DFT results

orthorhombic In2Se (Fmm2), at 1.5 GPa / r2SCAN meta-GGA / cell volume per atom: 26.4 A^3/atom
rhombohedral Au3Cu2 (R-3m), on the lattice of Pt3Cu2 / HSE12 / density of states within about 0.2 eV of the Fermi energy: 0.209 states/eV per atom